formula; symmetry; system; functional; remark; result
reaction Ru(dmpd)2* → Ru(CH3C(CH)CHC(CH2)CH3)(dmpd)* + H* on Ru(10-15) precovered with 1.2 dmpd per nm²; -; 1.69 nm² cell, dmpd: 2,4-dimethylpentadienyl; RPBE//rev-vdW-DF2; -; "transition-state energy relative to the gas-phase reactant 1.24 eV; ΔETS relative to the clean surface (gas-phase reference for both) 2.46 eV"
Sn substituting for Si at the (112)[1-10] symmetric tilt grain boundary in C11b WSi2; -; substituting on the most compressed Si site, one solute atom per 0.82 nm²; r²SCAN; not checked against measurements; energy of the segregated solute minus that of the solute on a substitutional site in bulk WSi₂ 0.37 eV
intermediate of the gas-phase ligand exchange Ir(cod)Cp + AlH3 → IrH(cod) + AlH2Cp; -; "singlet, with both the old and the new bonds; cod: 1,5-cyclooctadiene"; ωB97X-D3(BJ); -; "separation of the aluminum and carbon atoms between which the reaction forms a bond 1.98 Å; Mayer bond order of the Al–C bond formed in the reaction 1.16"
H abstraction from (CH₃)₂NNH₂* to give CH₃N(CH₂)NH₂* and H* on Mo(110) bearing 1.7 PhEt per nm²; -; 1.75 nm² cell, PhEt: ethylbenzene; optB88-vdW//rev-vdW-DF2; "the same calculation in rev-vdW-DF2 missed its lab check on clean surfaces' barriers; the search may have missed a lower arrangement of the layer; the clean surface's cell may differ in width"; ΔETS relative to the clean surface (gas-phase reference for both) 0.28 eV
aqueous conversion of [MoO(C3H2O4)(OH)(H2O)2] (distorted octahedral, doublet, ligand bound by 2 carboxyl O) to [MoO(C3H3O4)(OH)2(H2O)2] (octahedral, doublet, ligand bound by 1 carboxyl O, protonated at carboxyl O); -; "balanced by liquid water; ligand, in any protonation state: malonate"; ωB97M-V/SMD//B3LYP-D4 with no outer waters; not checked against measurements; standard Gibbs free energy change at 25 °C 12.2 kJ/mol
fully NH-covered TiN(111), with NH on the N sites that continue the bulk lattice; -; "surface Ti atom (bonded to 3 N, and to F of the adsorbate; 0.7 Å above the adsorbate-free surface's top heavy atom) beside reacted NF3 (split into F2HN (with H from the slab, with no bond to the surface) and F (on Ti)), coverage 1.08 × 10¹⁴ cm⁻²"; PBEsol ΔSCF on r²SCAN+rVV10 geometries; "its lab check passed, but had no case like this; an idealized termination; other products may be lower"; ΔBE(Ti 2p3/2) vs. the substrate peak 0.79 eV
SiH₃N(CH₃)₂_ad → N(CH₃)₂_ad + SiH₃_ad on O-precovered Mo₃Si(110) (Si-term., 16.3 O_ad/nm²); -; 1.35 nm² surface supercell; harmonic transition-state theory on rev-vdW-DF2; "this method missed its lab check on clean surfaces' barriers; the surface itself rearranges; the layer rearranges into a lower form than its reference; it may split as it lands; the barrier may be too high, as the path starts above the reactants' lowest state; counts from the reactant's rearranged layer; the top may be too high, as its layer is in a higher form than the reactant's; the search may have missed a lower arrangement of the layer; may include a further rebuilding of the surface; may be too fast, as any rise to the separated fragments isn't counted"; "log10 of the forward rate coefficient in s⁻¹ at 200 °C -12.7; log10 of the forward rate coefficient in s⁻¹ at 300 °C -8.3; log10 of the forward rate coefficient in s⁻¹ at 400 °C -5.2"
ordered Hf₀.₅Zr₀.₅O₂; Pc, #7; Ta–vacancy defect pair (TaHf–VO), polar orthorhombic phase, alternating Hf/Zr (001) layers, charge state 0, S = 1/2, O site coordinated by 2 Hf and 2 Zr (average distance 2.19 Å), approximately C1 symmetry; PBEsol on HSE06 geometries; -; "total spin population on the Hf atoms 0.07 electrons; total spin population on the O atoms 0.27 electrons; total spin population on the Ta atoms 0.45 electrons; total spin population on the Zr atoms 0.21 electrons"
BAs (F-43m) at 6.25% Mg occupancy of the B site (2.3×10²¹ Mg atoms per cm³); -; periodically doped with neutral impurities, r2SCAN cell parameters from before doping, excluding SOC; TASK on r²SCAN geometries; "not checked against measurements; the mass is rough, as the band is strongly mixed"; zone-folding-corrected Fermi velocity ratio vF(doped)/vF(undoped band) 0.87
alpha-cristobalite SiO₂ (101) surface carrying 4.9 × 10¹⁴ single silanols/cm²; -; band of the O-H stretch of hydrogen-bonded OH bonded to Si (one mode per cell) at the reacting site after the step O-Hf(C5H5)(NMe2)(OH)* + H2O → O-Hf(C5H5)(OH)2* + HNMe2 (earlier: HfCp(NMe2)3 binds at O-H and loses NMe2 as HNMe2, then H2O replaces the grafted group's NMe2 with OH, releasing HNMe2), 1.6 nm² supercell; r²SCAN+rVV10; "such values missed their lab check in r2SCAN+rVV10; the product may have lower forms; rough for a hydrogen-bonded group"; Morse-corrected vibrational frequency 3116 cm⁻¹
amorphous indium gallium oxide with an atomic In:Ga ratio of 1:5; -; "O atom (bonded to 3 Ga; 3.05 Å from the defect) at an O vacancy (charge 0; the missing O was bonded to 3 Ga; nearest metals Ga at 1.7 Å, Ga at 2.2 Å, Ga at 2.2 Å, Ga at 3.4 Å and Ga at 3.5 Å)"; r²SCAN; "such values missed their lab check; a learned potential made the glass; includes a lasting rearrangement of the glass"; "¹⁷O quadrupole coupling C_Q (eQV_zz/h) 4.97 MHz; η (EFG) 0.55"
Nb at the Mo(110)/TaN(0001) coincidence interface with N-terminated WC-type TaN; -; solute at the most open of the Mo sites, 1.05 nm² of interface per solute, matching 15:14 surface unit cells, rotated 0.4°, TaN at 1.4% and -0.7% strain; r²SCAN; "not checked against measurements; an idealized interface, with no sites tried inside the TaN"; segregation energy from substitutional solution in bulk molybdenum (negative when the solute is bound) 0.07 eV
amorphous In-Ga-Zn oxide (In:Ga:Zn = 3:2:1); -; "O atom (bonded to 2 In and 2 Zn; 3.93 Å from the defect) at an O vacancy holding two H (charge 0; as two H on metals; the missing O was bonded to 2 In, 1 Ga and 1 Zn; nearest metals Zn at 1.7 Å, Ga at 2.0 Å, In at 2.8 Å, In at 2.8 Å and In at 3.2 Å)"; r²SCAN; "not checked against measurements; a learned potential made the glass; includes a lasting rearrangement of the glass; with the core hole its sign may differ"; "initial-state chemical shift of the O 1s binding energy from its mean in the defect-free film 0.00 eV; O 1s BE shift (initial state only, same atom, defective minus pristine) 0.00 eV"
alpha-Al₂O₃; -; Ga–vacancy defect pair (GaAl–VAl), charge -1, spin 1, about C1 symmetry, nucleus: O with 3 Al at 1.87 to 1.99 Å, 7.0 Å from the atom with the most spin; HSE06; -; "principal component of A(¹⁷O) with the smallest absolute value 35.4 MHz; ¹⁷O A-tensor eigenvalue of intermediate magnitude 35.5 MHz; oxygen-17 hyperfine interaction tensor eigenvalue farthest from zero -150 MHz; core-polarization contribution to the ¹⁷O isotropic hyperfine coupling constant 51.9 MHz"
polar orthorhombic (Pca21) ZrO2 with Sr on 6.25% of the cation sites and W on 6.25% of the cation sites; -; stress-free, one quasi-random Zr28Sr2W2O64 cell; r²SCAN; "not checked against measurements; uncertain, as one strain is very soft"; "arithmetic mean of the Voigt and Reuss bulk moduli 131 GPa; GH 82 GPa"
amorphous indium zinc oxide with an atomic In:Zn ratio of 1:5; -; "O atom (bonded to 1 In and 2 Zn; 3.53 Å from the defect) at an O vacancy (charge +2; the missing O was bonded to 1 In and 3 Zn; nearest metals Zn at 1.7 Å, Zn at 1.9 Å, Zn at 2.5 Å, In at 2.7 Å and Zn at 3.3 Å)"; HSE06 on r²SCAN geometries; "such values missed their lab check; a learned potential made the glass; includes a lasting rearrangement of the glass"; ¹⁷O quadrupole coupling C_Q (eQV_zz/h) -3.17 MHz
amorphous In-Ga-Zn oxide (In:Ga:Zn = 2:1:2); -; "Ga atom (bonded to 4 O; 3.58 Å from the defect) at an O vacancy holding one H (charge +1; as H on metal; the missing O was bonded to 2 In and 1 Zn; nearest metals In at 2.0 Å, Zn at 2.1 Å, In at 2.1 Å, Zn at 2.9 Å and Ga at 3.6 Å)"; r²SCAN; "not checked against measurements; a learned potential made the glass; without the cell's charged background, about 0.2 eV higher per unit of positive charge; with the core hole its sign may differ"; "initial-state chemical shift of the Ga 1s binding energy from its mean in the defect-free film 0.29 eV; Ga 1s BE shift (initial state only, same atom, defective minus pristine) 0.10 eV"
elementary step MoI₄* → MoI₃* + I* on tetragonal MoSi₂(112) (Si termination) with N(CH₃)₂ pre-adsorbed at 4.0 per nm²; -; 1.24 nm² surface supercell; harmonic transition-state theory on RPBE//rev-vdW-DF2; "the saddle has no imaginary mode on a rigid slab; the layer rearranges into a higher form than its reference, and a lower one may exist; may be too fast, as any rise to the separated fragments isn't counted"; log10 γ (reaction probability per gas-phase collision with the surface, no blocking by the layer, 300 °C) -25.6
WC; P-6m2, #187; Pt diffusion via vacancies, C-substitutional, in a pair with V_C, rich limits at Δμi = 0 or zero vacancy formation energy, whichever is reached first, without other compounds; RPBE on r²SCAN geometries; "the same calculation in r2SCAN missed its lab check; an upper bound; diffusion in real samples may be far faster"; "diffusion activation energy at the equilibrium vacancy concentration under W-rich conditions 4.72 eV; diffusion activation energy at the equilibrium vacancy concentration under C-rich conditions 5.13 eV"
thermal ALD of NiSi on Ni/Si-terminated NiSi(010) (axes b < a < c) from Ni(Me-amd)2, then Si₂H₆; -; doses: 10 Pa for 2 s then 100 Pa for 10 s, with 5 s purges, Me-amd: N,N'-dimethylacetamidinate; a mean-field microkinetic model on rev-vdW-DF2 (worse than guessing on published processes); "this model missed its lab check; growth from the precursor alone may be false; the precursor already loosens a ligand as it lands; the model has no sink for the precursor's carbon, so any that stays limits growth; saturation is unsure, as dense layers rebuild the surface; by-products leave only because the model's crowding weakens their binding; unlimited, CVD-like growth from an endless supply of gas, off the film's composition, with solid C favoured"; "net number of Ni atoms deposited per unit area per cycle at 300 °C 130 atoms/nm²; net number of Si atoms deposited per unit area per cycle at 300 °C 260 atoms/nm²; net number of Ni atoms deposited per unit area per cycle at 400 °C 7900 atoms/nm²; net number of Si atoms deposited per unit area per cycle at 400 °C 16000 atoms/nm²"
amorphous gallium zinc oxide with an atomic Ga:Zn ratio of 1:5; -; "Zn atom (bonded to 4 O; 3.09 Å from the defect) at an O vacancy holding one H (charge +1; as H on metal; the missing O was bonded to 1 Ga and 3 Zn; nearest metals Zn at 1.9 Å, Ga at 2.0 Å, Zn at 2.0 Å, Zn at 2.4 Å and Zn at 3.1 Å)"; HSE06 on r²SCAN geometries; "such values missed their lab check; a learned potential made the glass"; nuclear quadrupole coupling constant C_Q of ⁶⁷Zn 19.7 MHz
amorphous In-Ga oxide (In:Ga = 2:1); -; O atom (neighbours In at 2.09 Å (which has 6 O), In at 2.17 Å (6 O), In at 2.22 Å (6 O)), defect-free, quenched sample 8, 1 eV broadening, energy scale calibrated to ZnO's measured peak; r²SCAN with half a core hole; "such values missed their lab check; a learned potential made the glass"; "O K-edge absorption threshold (taken at a cross-section of 0.25 Mb) 530.34 eV; centroid energy of the O K-edge absorption spectrum between 528 and 548 eV 538.15 eV; O K-edge XANES peak energy (peak 1 of 3) 532.1 eV; O K-edge XAS peak position (peak 2 of 3) 536.9 eV; energy of the 3rd of 3 absorption maxima at the oxygen K edge 539.3 eV"
cubic Y₂O₃; -; Zr atom occupying an Y lattice site (ZrY), charge 0, spin 1/2, on the Y site with 6 O at a mean 2.28 Å, about C3 symmetry, nucleus: Zr with 6 O at 2.17 to 2.25 Å, part of the defect and with the most spin; r²SCAN on HSE06 geometries; "hardly checked against measurements for such a metal; much of the isotropic part may be the PAW potential's error; the isotropic part is numerically unsure by about 3 MHz; the orbital term is left out, and may be large; the isotropic part lacks core polarization; in a test radical the isotropic part was over 25% off the all-electron value"; a_iso(⁹¹Zr) -59.9 MHz
diamond cubic Si; Fd-3m, #227; Pt–Sb defect pair (PtSi–SbSi), charge 0, spin 1/2, about Cs symmetry, nucleus: Sb with 3 Si at 2.52 to 2.53 Å and 1 Pt at 2.55 Å, part of the defect, 2.55 Å from the atom with the most spin; PBEsol on HSE06 geometries; -; "¹²¹Sb NQCC 295 MHz; N↑ − N↓ in the atom's Voronoi cell 0.018 electrons"
4H-SiC; -; Si–F defect pair (Si_C–Fᵢ), 4H polytype, charge +3, on the C site with 4 Si at 1.89 Å, atom: C with 5 Si at 1.89 to 2.06 Å, 4.4 Å from the defect; PBEsol ΔSCF on r²SCAN geometries; such values missed their lab check; "ΔEB(C 1s) relative to the same site in the perfect lattice 2.03 eV; C 1s binding energy minus its site-averaged value in the defect-free lattice 2.06 eV"
a regular As-As bond with added 2 F near the interface of Al2O3 on As-terminated In0.5Ga0.5As(001); -; 1.2 Å into the In0.5Ga0.5As from interface 1, the upper As-terminated (001) face of In0.5Ga0.5As against Al2O3; HSE06; "one site in one model; the passivant doesn't stay bonded at the defect; the defect moves or rebonds away from this site"; net spin moment of the cell at charge 0 0.00 Bohr magnetons
H loss from adsorbed SiH₃N(CH₃)₂ to give SiH₂N(CH₃)₂* and H* on the Co/Si termination of CoSi(100) after preadsorption of 3.4 N(CH₃)₂/nm²; -; 1.17 nm² surface supercell; r²SCAN+rVV10//rev-vdW-DF2; "the same calculation in rev-vdW-DF2 missed its lab check on clean surfaces' barriers; the layer rearranges into a higher form than its reference, and a lower one may exist; it may split as it lands; the slab's lower magnetic state isn't used"; Ea from the adsorbed reactant 0.06 eV
amorphous In-Zn oxide (In:Zn = 5:1); -; "O atom (bonded to 3 In and 2 Zn; 3.41 Å from the defect) at interstitial H (charge +1; as a hydroxyl; nearest metals Zn at 2.4 Å, In at 2.7 Å, In at 2.8 Å, In at 3.0 Å and In at 3.5 Å)"; r²SCAN; "such values missed their lab check; a learned potential made the glass"; "¹⁷O quadrupole coupling C_Q (eQV_zz/h) 1.77 MHz; η (EFG) 0.35"
amorphous gallium zinc oxide with an atomic Ga:Zn ratio of 2:1; -; O atom (bonded to 1 Ga and 2 Zn at 1.84 to 1.93 Å), pristine, quenched model 8; r²SCAN; "such values missed their lab check; a learned potential made the glass"; "¹⁷O quadrupole coupling C_Q (eQV_zz/h) 4.99 MHz; η (EFG) 0.45"
cubic AlAs; -; Si–H defect pair (Si_Al–Hᵢ), charge state 0; r²SCAN; "such values missed their lab check; one k-point can split like atoms by about 0.3 eV"; "As 3d binding-energy shift from the defect-free crystal in the initial-state approximation (average of 3 atoms 2.5 Å from the defect center) 0.32 eV; arsenic 3d initial-state core-level shift (CLS) in binding energy with respect to the pristine crystal, for the one atom with the lower value among 2 inequivalent types 3.6 Å from the center of the defect -0.22 eV; initial-state ΔEB(As 3d) w.r.t. perfect crystal (avg. of 3 atoms at r = 3.6 Å from defect center, higher-valued of 2 site types at this r) 0.00 eV"
bare Co(0001); -; "surface Co atom (bonded to 9 Co, and to N of the adsorbate; 0.1 Å above the adsorbate-free surface's top heavy atom) beside the adsorbed product of the step NH3 → NH2* + H* (NH3 dissociates at a bond to H), coverage 1.19 per nm²"; r²SCAN on r²SCAN+rVV10 geometries; the product may have lower forms; "Bader effective charge of cobalt in the ground state 0.18 e; net Bader charge of the core-ionized cobalt atom, core-hole charge included 0.05 e; ground-state local spin moment of Co 1.81 Bohr magnetons; Co atomic spin moment (core-hole state) 0.52 Bohr magnetons"
thermal ALD of Ni on Ni(111) from Ni(tmeda)Cl2, then B2H6; -; doses: 10 Pa for 2 s then 100 Pa for 10 s, with 5 s purges, tmeda: tetramethylethylenediamine; a mean-field microkinetic model on optB88-vdW//rev-vdW-DF2 (worse than guessing on published processes); "this model missed its lab check; the model has no sink for the precursor's carbon, so any that stays limits growth; saturation is unsure, as dense layers rebuild the surface; no growth of Ni, with solid BN favoured; that may be false, as this functional puts deposition too far uphill"; "net number of Ni atoms deposited per unit area per cycle at 100 °C 0.00 atoms/nm²; net number of Ni atoms deposited per unit area per cycle at 200 °C 0.048 atoms/nm²"